First-principles data

With PBEsol on r2SCAN geometries, we obtain for manganese diffusing by the vacancy mechanism in Al1 Ir1 (space group Pm-3m, no. 221) (substitutional on the Al site, paired with V_Al) (remark: not checked against measurements; activation energies built on it missed their lab check) a migration barrier (in all three dimensions) of 3.00 eV and a top of the highest hop in which the guest moves (above the lowest guest-vacancy pair) of 3.00 eV. Calculations on diffusion of the pair of substitutional Cu and a vacancy on Al sites in bulk L12 Al3Sc with RPBE (remark: not checked against measurements) yield a migration barrier of 1.01 eV.